Simulation summary

formula, space group, case, functional, electron affinity [eV]
(0001) Ca10V3O12(PO4)3F2 surface, P-6, "half a plane of Ca termination above 3 O, from the bulk band edges", HSE06, 1.53
GdY15O24, C2, "(001) surface, ending in YO2 over O, 2 Y, O, YO2, YO3 and GdY, from the bulk band edges", HSE06, 0.35
(001) BaCaGeS4 surface, P21/m, "Ba termination above S, from the bulk band edges", r2SCAN+rVV10, 0.78
(010) epsilon-vanadyl phosphate surface, Cc, "half a plane of O termination above V, from the bulk band edges", r2SCAN, 6.75
(110) AgCuGa2Se4 surface, I-4, "AgGaSe2 termination above Se, from the bulk band edges", HSE06, 4.50
CrAsO4, Imma, "(100) surface, ending in 2 O (out of 3 O) over 2 O, Cr2As2, 2 O, 3 O and CrAsO2, from the bulk band edges", HSE06, 4.04
AgHg2AlSe4, I-42m, "(001) surface, ending in half a plane of Hg over 2 Se, from the bulk band edges", r2SCAN+rVV10, 5.09
(10-1) Ba5B4O10F2 surface, C2/c, "Ba termination above O, from the bulk band edges", HSE06, -0.69
(010) β-tellurium dioxide surface, Pbca, "O termination above Te, O and O, from the bulk band edges", r2SCAN+rVV10, 4.13
(100) Bi10O12(SeO4)3 surface, C2, "O termination above Bi, from the bulk band edges", r2SCAN, 3.60
Cu2GaCrO4, P-3m1, "(01-11) surface, ending in half a plane of O over half a plane of CuO, half a plane of Ga, half a plane of CuO, half a plane of O and Cr, from the bulk band edges", r2SCAN+U, 3.64
(112) hafnium titanate surface, I41/a, "O termination above 2 O, from the bulk band edges", HSE06, 2.93